Simulation summary

ωB97M-V/C-PCM//B3LYP-D4 predicts that the aqueous cleavage of the Si-O bond of Si(OSiH$_3$)$_3$-OH (a cluster model of SiO$_2$) by water (helped by acetic acid) (3 extra explicit H2O, [etchant] = 1 M, associative pathway) (remark: this method missed its lab check) has a G$_{rel}$ of the reactant complex (RC) at 25 °C, with the infinitely separated reactants set to zero of 18.7 kJ/mol, a first transition-state free energy referenced to the reactants at infinite separation (silicon–oxygen bond formation, 25 °C) of 56.0 kJ/mol, a G(adduct intermediate) − G(separated reactants) at 25 °C of 55.2 kJ/mol, a ΔG‡ of TS2 (Si–O scission with 2 H transfers, 25 °C) measured from the separated reactants of 73.8 kJ/mol and a G(product complex) − G(separated reactants) at 25 °C of 23.4 kJ/mol.
a mean-field microkinetic model on rev-vdW-DF2 (worse than guessing on published processes) predicts that thermal ALD of Al3Ta on Al-terminated Al3Ta(110) from Ta((CH3)3CN)(N(CH3)2)3, then Al(N(CH3)2)3, then H2 (doses: 10 Pa for 2 s then 100 Pa for 10 s then 100 Pa for 10 s, with 5 s purges) (remark: this model missed its lab check; growth from the precursor alone may be false; the model has no sink for the precursor's carbon, so any that stays limits growth; saturation is unsure, as dense layers rebuild the surface; no growth of Al3Ta, with solid AlN favoured; that may be false, as this functional puts deposition too far uphill; not yet steady) has a net Ta loading per cycle at T = 300 °C of 0.019 atoms/nm².
HSE06 on r2SCAN geometries gives interstitial H at the core of the 90° Shockley partial dislocation with Ga core atoms in GaSb in F$\bar{4}$3m, No. 216 (Burgers vector 1/6⟨112⟩, line along ⟨110⟩, glide plane (111), core structure: glide set, with the double-period reconstruction, one defect per 17.3 Å of line) (remark: the same calculation in r2SCAN missed its lab check in Si; includes the potential of a charged line, which depends on the cell; an electronic state is unsure) a defect–dislocation binding energy for q = +1, positive for attraction of 1.31 eV.
HSE06-D3(BJ)//r2SCAN+rVV10 predicts that the ligand transfer F* + SiCl2(CH3)2 → Cl* + SiFCl(CH3)2, which hands Cl to a top Al atom (originally bonded to 5 F) on α-AlF3(11-20) (1.39 nm² cell) (remark: not checked against measurements) has an energy of the deepest minimum found relative to the separated reactants of -1.46 eV and a ΔE$_{rxn}$ from the most strongly bound state found to the separated products of 1.27 eV.
optB86b-vdW on r2SCAN geometries gives vacancy-mediated migration of Mn in AlOs in Pm$\bar{3}$m, No. 221 (replacing aluminum, with an aluminum-site vacancy as its partner) (remark: not checked against measurements; activation energies built on it missed their lab check) a migration energy for three-dimensional diffusion of 4.62 eV and a peak energy of the highest impurity–vacancy exchange step, measured from the most strongly bound impurity–vacancy pair of 4.62 eV.
r²SCAN predicts that the 48 Ga atoms in amorphous Ga-Zn oxide (Ga:Zn = 2:1) (defect-free, quenched sample 5) (remark: not checked against measurements; a learned potential made the glass) has a std dev of initial-state ΔBE(Ga 1s) over atomic sites of 0.24 eV, a lowest initial-state Ga 1s core-level shift (CLS) with respect to the mean binding energy of -0.49 eV and a highest initial-state Ga 1s binding energy minus the mean for the same atoms of 0.42 eV.
r2SCAN+rVV10 gives P in Cmce, No. 64 (black phosphorus structure, a < c < b, uniaxial tension along [100], other stresses relaxed) (remark: past the first instability in r2SCAN+rVV10) a smallest Christoffel matrix eigenvalue ρv² over all directions at 22.5% tensile strain of 10.6 GPa.
r²SCAN gives the $\mathrm{Ga_{Si}}$-$\mathrm{O_{C}}$ complex in 4H-SiC in P6$_3$mc, No. 186 (4H polytype, -1 charge state, at the C site with 4 Si neighbors at 1.89 Å and the Si site with 4 C neighbors at 1.89–1.90 Å) a net Bader charge of one silicon atom located 3.1 Å from the centre of the defect of 2.77 e, an average Bader charge of 2 C atoms 3.5 Å from the defect center of -2.80 e, a net Bader charge of one silicon atom located 3.5 Å from the centre of the defect of 2.78 e, a net Bader charge of one silicon atom located 3.6 Å from the centre of the defect of 2.77 e, an average Bader charge of 2 C atoms 3.7 Å from the defect center of -2.79 e and a net Bader charge of one silicon atom located 4.0 Å from the centre of the defect of 2.78 e.
PBEsol on HSE06 geometries predicts that the $\mathrm{Ba_{Hf}}$-$\mathrm{Ti_{Hf}}$ complex in baddeleyite-type HfO$_2$ (charge -3, spin 1/2, about C1 symmetry, nucleus: Ba with 8 O at 2.39 to 3.37 Å, part of the defect, 3.64 Å from the atom with the most spin) (remark: the isotropic part lacks core polarization) has an isotropic ¹³⁷Ba hyperfine coupling a of -2.13 MHz and an anisotropic ¹³⁷Ba hyperfine parameter b (A∥ = a + 2b) of -0.51 MHz.
r2SCAN-D4//ωB97X-D3(BJ) predicts that the metathesis reaction GeH(CH$_3$)$_3$ + Al(CH$_3$)$_3$ → Ge(CH$_3$)$_4$ + AlH(CH$_3$)$_2$ in the gas phase (remark: not checked against measurements) has a ΔH‡ (298 K, singlet path, vs. separated reactants) of 83.2 kJ/mol.
PBEsol ΔSCF on r2SCAN+rVV10 geometries predicts that a Cl atom (in Cl5Si2; bonded to Si; one of 5 alike) of the adsorbed product of the step Ge-H* + Si2Cl6 → Ge-Si(SiCl3)Cl2* + HCl (SiCl3 = trichlorosilyl) on Ge(100)-(2×1) with the dangling bond of every dimer atom saturated by one H (areal coverage of 0.78 per square nanometer) (remark: its lab check passed, but had no case like this; the product may have lower forms) has a Cl 2p3/2 BE (vs. E$_{vac}$ of the adsorbate-free surface, one-point calibration to experiment) of 204.80 eV.
r2SCAN ΔSCF on r2SCAN+rVV10 geometries predicts that a C atom (bonded to H and 2 C; one of 5 alike) of intact adsorbed aniline on clean anatase TiO$_2$(101) surface (areal coverage of 0.86 per square nanometer) (remark: not checked against measurements) has a core-electron binding-energy shift of C 1s relative to C bonded to H and 2 C in aniline vapour, averaged over 5 such atoms of 0.11 eV, an initial-state part of the C 1s shift (relative to C bonded to H and 2 C in gaseous aniline, a mean over 5 such atoms) of 1.21 eV and a final-state (screening) part of the C 1s shift (relative to C bonded to H and 2 C in gaseous aniline, a mean over 5 such atoms) of -1.10 eV.
r2SCAN on HSE06 geometries predicts that the point defect $\mathrm{Se_{N}}$ in β-Si$_3$N$_4$ (charge -2, spin 1/2, on the N site with 3 Si at a mean 1.74 Å, about C1 symmetry, nucleus: Se with 3 Si at 2.33 to 2.75 Å, part of the defect, 2.33 Å from the atom with the most spin) (remark: this charge is never the stable one; the isotropic part lacks core polarization; in a test radical the isotropic part was over 25% off the all-electron value) has an A$_{iso}$(⁷⁷Se) of 14.1 MHz and an axial part b of the ⁷⁷Se hyperfine interaction (A∥ = a$_{iso}$ + 2b) of 77.3 MHz.
RPBE//rev-vdW-DF2 predicts that Al(N(CH$_3$)$_2$)2(EtCp)(ads) → Al(N(CH$_3$)$_2$)2(ads) + EtCp(ads) on RuAl(110) with mixed Al/Ru termination has an apparent activation barrier, referenced to the gas-phase reactant of -0.40 eV.
LDA gives layered hexagonal AlN alloyed with Mg and Hf (8.33% and 8.33% of the cation sublattice, respectively), flat layers imposed (epitaxial constraint: wurtzite-phase (0001), biaxial strain +3%, single quasirandom configuration, Al$_{40}$Mg$_4$Hf$_4$N$_{48}$) (remark: not checked against measurements) a ΔE relative to the wurtzite film of 101.9 meV per formula unit.
HSE06 gives N_O near the SiO$_2$/GaN polar-face interfaces (interface 2, GaN (000$\bar{1}$) (N face)/amorphous SiO$_2$, d = 6.0 Å into the SiO$_2$, site bonded to 2 Si atoms) (remark: one site in one model; a lower electronic state wasn't relaxed; includes a wider rearrangement of the stack; not converged with the cell's size; this method missed its lab check) an effective electron correlation energy, U_eff, of the defect in charge state +2 of 1.40 eV.
RPBE//rev-vdW-DF2 predicts that the decomposition of chemisorbed or physisorbed HfH(NH)Cl to surface-bound Hf(NH)Cl and H on Hf/N-terminated HfN(100) (remark: this method puts whole depositions too far uphill) has a ΔE$_{rxn}$ (species adsorbed separately) of 0.37 eV.
r2SCAN-D4/SMD//B3LYP-D4 with 12 explicit outer waters gives the reaction [Fe(C$_3$H$_4$N$_2$)$_2$(H$_2$O)$_4$]³⁺ ⇌ [Fe(C$_3$H$_4$N$_2$)$_2$(OH)(H$_2$O)$_3$]²⁺ + H⁺ in aqueous solution (ligand, in any protonation state: imidazole) (remark: the same calculation in ωB97M-V/SMD missed its lab check; the method's mean absolute error on like measurements is 2.6 log units) a −log₁₀ K$_a$ (T = 25 °C) of 1.4.
HSE06-D3(BJ)//r2SCAN+rVV10 gives the etch reaction PbF2(s) + 2 CH4(g) → Pb(CH3)2(g) + 2 HF(g) of PbF$_2$ in its bulk form in Fm-3m (remark: only r2SCAN+rVV10 has a lab check's verdict) an overall ΔE per removed atom of 5.25 eV.
PW6B95-D3(BJ)//ωB97X-D3(BJ) predicts that a reaction intermediate of Ta(CH$_3$)Cl$_4$ + Al(CH$_3$)$_3$ → Ta(CH$_3$)$_2$Cl$_3$ + Al(CH$_3$)$_2$Cl (ligand exchange, gas phase) (singlet spin state, old bonds retained alongside the new) (remark: not checked against measurements) has a ΔH_298 with respect to the isolated reactants of -61.4 kJ/mol.
r2SCAN+rVV10 gives free-standing α-Al$_2$O$_3$ in the corundum structure (R$\bar{3}$c, (0001) slab, thickness = 7 cation layers) (bare (2×2) cell, 1 La_Al per 78 Å², dopants in the outermost cation layer, indexed on a 4.8 × 4.8 × 13.0 Å cell) (remark: not checked against measurements) a layer-resolved mean bond-vector change on doping, cation layer 1 from the dopant side of 0.15 Å, a layer-resolved mean bond-vector change on doping, cation layer 2 from the dopant side of 0.04 Å, a layer-resolved mean bond-vector change on doping, cation layer 3 from the dopant side of 0.01 Å, a layer-resolved mean bond-vector change on doping, cation layer 4 from the dopant side of 0.01 Å, a layer-resolved mean bond-vector change on doping, cation layer 5 from the dopant side of 0.00 Å and a layer-resolved mean bond-vector change on doping, cation layer 6 from the dopant side of 0.00 Å.
r²SCAN gives an O atom (neighbours Ga at 1.81 Å (which has 4 O), Zn at 1.91 Å (3 O), Zn at 1.93 Å (4 O); 3.91 Å from the defect) at an O vacancy holding one H (charge 0; as H on metal; the missing O was bonded to 1 Ga and 3 Zn; nearest metals Ga at 2.0 Å, Zn at 2.0 Å, Zn at 2.3 Å, Zn at 2.4 Å and Ga at 3.6 Å) in a-Ga-Zn-O (cation ratio Ga:Zn = 1:2) (remark: a learned potential made the glass; this form is never the stable one in HSE06) a N$_s$↑ − N$_s$↓ in the atom's PAW sphere of 0.004 electrons and a l = 1 projected spin population in the atom's PAW augmentation sphere of 0.036 electrons.
r2SCAN with half a core hole gives a hydroxyl's O at interstitial H (charge +1) in reduced-density amorphous InGaZnO$_4$ (ρ = 5.53 g cm⁻³) (remark: such values missed their lab check; a learned potential made the glass; some sites aren't minima in HSE06; some sites include a lasting rearrangement of the glass) a ⟨ΔE$_{centroid}$⟩ (O K-edge XAS, same atom with defect minus without, mean over 37 sites) of 1.35 eV, a ΔE$_{centroid}$ (O K-edge XAS, same atom with defect minus without, min over 37 sites) of 0.97 eV, an O K-edge XANES centroid shift vs. the same atom without the defect (max of 37 sites) of 1.77 eV, an O K-edge XAS centroid shift std. dev. (1σ, 37 sites) of 0.22 eV, a mean O K-edge XAS centroid shift for the 7 sites bonded to 1 Ga and 2 Zn, relative to the same atom in the defect-free structure of 1.17 eV and a mean change in the first moment of the O K-edge absorption spectrum of each atom on introducing the defect, over the 6 O atoms bonded to 2 In of 1.48 eV.
HSE06 ΔSCF on r2SCAN geometries predicts that a Ga atom (neighbours O at 1.85, 1.92, 1.92, 1.97 and 2.22 Å; nearest metal Ga at 2.95 Å; 3.56 Å from the defect) at an O vacancy (charge +2; the missing O was bonded to 3 Ga; nearest metals Ga at 1.6 Å, Ga at 2.1 Å, Ga at 2.2 Å, Ga at 3.1 Å and Ga at 3.3 Å) in amorphous form of Ga$_2$O$_3$ (remark: not checked against measurements; a learned potential made the glass; includes a lasting rearrangement of the glass; without the cell's charged background, about 0.2 eV higher per unit of positive charge) has a Ga 2p XPS binding energy shift vs. the mean over Ga atoms in the defect-free film of 0.27 eV.